First-principles data

Al2 Zn3 (Fddd, no. 70) / DFT-r2SCAN / colour parameter L*: 93 / a* coordinate in CIELAB color space: -1 / b* value: -3 / C*: 3
Tb6Ni2Ga (Immm) / DFT-r2SCAN / colour parameter L*: 79 / a* coordinate in CIELAB color space: 2 / b* value: 4 / C*: 4
Mg5Rh4Bi (P4/mmm) / DFT-r2SCAN / colour parameter L*: 85 / a* coordinate in CIELAB color space: 3 / b* value: 6 / C*: 7
Mo1 Pt2 (I4/mmm, no. 139) / DFT-r2SCAN / colour parameter L*: 84 / a* coordinate in CIELAB color space: 0.00 / b* value: 5 / C*: 5
V5W6Mo (Immm) / DFT-r2SCAN / colour parameter L*: 80 / a* coordinate in CIELAB color space: 1 / b* value: 1 / C*: 1
Hf2NiIr (P21/m) / DFT-r2SCAN / colour parameter L*: 79 / a* coordinate in CIELAB color space: -1 / b* value: 7 / C*: 7
Ba2MgAu6Al (R-3m) / DFT-r2SCAN / colour parameter L*: 81 / a* coordinate in CIELAB color space: -1 / b* value: 0.00 / C*: 1
C1 N1 S1 Ti3 (P-3m1, no. 164) / DFT-r2SCAN / colour parameter L*: 78 / a* coordinate in CIELAB color space: 3 / b* value: 19 / C*: 19
As4 La2 Pd3 Rh1 (P-4m2, no. 115) / DFT-r2SCAN / colour parameter L*: 73 / a* coordinate in CIELAB color space: -1 / b* value: 0.00 / C*: 1
BaY2Si6 (P6/mmm) / DFT-r2SCAN / colour parameter L*: 86 / a* coordinate in CIELAB color space: 0.00 / b* value: 7 / C*: 7
Cu2 Li1 O3 (Pmmn, no. 59) / DFT-r2SCAN / colour parameter L*: 68 / a* coordinate in CIELAB color space: -1 / b* value: -4 / C*: 4
Ag1 Au1 Ca1 Y1 (F-43m, no. 216) / DFT-r2SCAN / colour parameter L*: 67 / a* coordinate in CIELAB color space: 17 / b* value: 3 / C*: 17
Co2 Ga1 Ge1 (P4/mmm, no. 123) / DFT-r2SCAN / colour parameter L*: 76 / a* coordinate in CIELAB color space: -2 / b* value: 2 / C*: 3
Hf2 Ir1 N1 Zr1 (Cmcm, no. 63) / DFT-r2SCAN / colour parameter L*: 76 / a* coordinate in CIELAB color space: -1 / b* value: 5 / C*: 5
lithium ytterbium sulfide (R-3m, no. 166) / DFT-r2SCAN / colour parameter L*: 44 / a* coordinate in CIELAB color space: 0.00 / b* value: -5 / C*: 5
Fe1 Ru1 V1 Zn1 (F-43m, no. 216) / DFT-r2SCAN / colour parameter L*: 83 / a* coordinate in CIELAB color space: -2 / b* value: 0.00 / C*: 2
MgHf2Zr2 (C2/c) / DFT-r2SCAN / colour parameter L*: 80 / a* coordinate in CIELAB color space: 0.00 / b* value: 1 / C*: 1
As3 P1 Se4 Y8 (R-3m, no. 166) / DFT-r2SCAN / colour parameter L*: 48 / a* coordinate in CIELAB color space: -10 / b* value: -15 / C*: 18
Cu1 Pt1 Zn6 (R-3m, no. 166) / DFT-r2SCAN / colour parameter L*: 84 / a* coordinate in CIELAB color space: -3 / b* value: 4 / C*: 5
Zr2Rh6C (Fm-3m) / DFT-r2SCAN / colour parameter L*: 76 / a* coordinate in CIELAB color space: 3 / b* value: -3 / C*: 5
Mg1 Nb1 Rh1 Zn1 (F-43m, no. 216) / DFT-r2SCAN / colour parameter L*: 84 / a* coordinate in CIELAB color space: 1 / b* value: 5 / C*: 5
Pd2PtSn (P4/mmm) / DFT-r2SCAN / colour parameter L*: 85 / a* coordinate in CIELAB color space: -1 / b* value: 3 / C*: 3
Mg8 Pt2 Ru1 (Immm, no. 71) / DFT-r2SCAN / colour parameter L*: 81 / a* coordinate in CIELAB color space: -3 / b* value: 3 / C*: 4
Y2ScMg3 (P4/mmm) / DFT-r2SCAN / colour parameter L*: 78 / a* coordinate in CIELAB color space: 1 / b* value: -2 / C*: 2
SrCaPdSi3 (Fmmm) / DFT-r2SCAN / colour parameter L*: 69 / a* coordinate in CIELAB color space: 1 / b* value: 4 / C*: 4
BaPdInGa (R3m) / DFT-r2SCAN / colour parameter L*: 77 / a* coordinate in CIELAB color space: 3 / b* value: 29 / C*: 30
Ca1 La2 Rh1 (R-3m, no. 166) / DFT-r2SCAN / colour parameter L*: 73 / a* coordinate in CIELAB color space: 1 / b* value: 3 / C*: 3
As6 Ba1 Sr2 (Cmmm, no. 65) / r²SCAN+rVV10 / colour parameter L*: 67 / a* coordinate in CIELAB color space: 1 / b* value: 0.00 / C*: 1
Ba1 Ni2 Zn9 (I4_1/amd, no. 141) / DFT-r2SCAN / colour parameter L*: 82 / a* coordinate in CIELAB color space: -1 / b* value: 1 / C*: 1
Sc2Cu7 (R-3m) / DFT-r2SCAN / colour parameter L*: 79 / a* coordinate in CIELAB color space: 2 / b* value: 9 / C*: 9
Ta3C2As (P63/mmc) / DFT-r2SCAN / colour parameter L*: 83 / a* coordinate in CIELAB color space: 1 / b* value: 2 / C*: 2
Cd2 Gd1 (P6/mmm, no. 191) / DFT-r2SCAN / colour parameter L*: 78 / a* coordinate in CIELAB color space: 2 / b* value: 11 / C*: 11